At the r2SCAN on r2SCAN+rVV10 geometries level, a surface Mo atom (bonded to 10 Mo, and to Cl and Al of the adsorbate; level with the adsorbate-free surface's top heavy atom) beside intact adsorbed AlMe2Cl on clean Mo(110) (at a coverage of 0.89/nm²) (remark: at best metastable, as a reacted form is lower) shows a Bader effective charge of molybdenum in the ground state of 0.01 e and an atoms-in-molecules (AIM) charge on Mo with the core vacancy present and its charge counted of -0.51 e.

According to r2SCAN on r2SCAN+rVV10 geometries, a Mo atom (in C12H31MoN4; bonded to 4 N, and to O of the surface) of reacted Mo(NtBu)2(NMe2)2 (turned into C12H31MoN4 (with H from the slab, on O)) on amorphous SiO2 with a surface OH density of 4.1 nm⁻² (at a coverage of 0.34/nm²) (remark: one small patch, and a learned potential made the glass; the surface is metastable, as it has a lower form; other products may be lower) has a Bader effective charge of molybdenum in the ground state of 2.29 e, an atoms-in-molecules (AIM) charge on Mo with the core vacancy present and its charge counted of 1.96 e and a gain in QTAIM electron population of the adsorbate due to the core hole (exaggerates the charge transfer) of 0.14.

According to r2SCAN, an Mo atom inserted into amorphous Nb2O5 (charge +3 e, most stable site in each amorphous cell, cell-averaged) (remark: a learned potential made the glass) has an atoms-in-molecules (AIM) charge on Mo of 2.15 e and a net spin moment of 2 μ_B.

At the r2SCAN on r2SCAN+rVV10 geometries level, a Mo atom (in ClMoO2; bonded to 2 O and Cl, and to 2 O of the surface) of the adsorbed product of the step O-H* + MoO2Cl2 → O-MoO2Cl* + HCl on amorphous HfO2 with a surface OH density of 6.7 nm⁻² (at a coverage of 0.84/nm²) (remark: one small patch, and a learned potential made the glass; the product may have lower forms) shows a Bader effective charge of molybdenum in the ground state of 2.63 e.

At the r2SCAN on r2SCAN+rVV10 geometries level, a Mo atom (in Cl3MoO; bonded to O and 3 Cl, and to 2 W of the surface) of the adsorbed product of the step MoOCl4 → MoOCl3* + Cl* on clean W(110) (at a coverage of 0.88/nm²) (remark: not fully relaxed in its magnetic state; the product may have lower forms) shows a Bader effective charge of molybdenum in the ground state of 0.97 e, an atoms-in-molecules (AIM) charge on Mo with the core vacancy present and its charge counted of 0.60 e and a gain in QTAIM electron population of the adsorbate due to the core hole (exaggerates the charge transfer) of 1.19.